First-principles data

formula  symmetry  system  observed  functional  result
orthorhombic trititanium aluminide  Fmmm  -  -  rev-vdW-DF2  density of states within about 0.4 eV of the Fermi level 1.108 states/eV per atom
monoclinic ScSb2Se2S2Br  C2/m  -  -  optB88-vdW  calculated band gap 1.2 eV
rhombohedral PtCoO2  R-3m  biaxially strained by +1.2% in the (0001) plane  -  SCAN  energy relative to the unstrained cell 4.287 meV/atom; mean in-plane stress, positive in tension 5.801 GPa
tetragonal cadmium orthosilicate  I4/mmm  -  -  DFT-HSE06  volume 10 Å³ per atom
C54 TiSi2  Fddd  +2% biaxial strain in the (010) plane, other dimensions held  unstrained TiSi2 (face-centred orthorhombic, Fddd): band gap 0 eV (a metal, no gap)  DFT-HSE06  calculated band gap 0.0 eV
SrBeSbH  P3m1  -  -  PET-MAD-S 1.6 (machine-learned potential)  shear modulus (Hill average) 36.65 GPa; Young's modulus (Hill average) 87.66 GPa; elastic constant C11 112.1 GPa; elastic constant C12 21.09 GPa; elastic constant C13 25.10 GPa; elastic constant C33 72.68 GPa
orthorhombic In4GaN5  Immm  -  -  r²SCAN+D3(BJ)-ATM  formation energy 0.0 eV per atom
tetragonal Sr2ScSbO6  I4/m  +1.6% biaxial strain in (110), no Poisson relaxation  -  TASK  calculated smallest direct gap 4.652 eV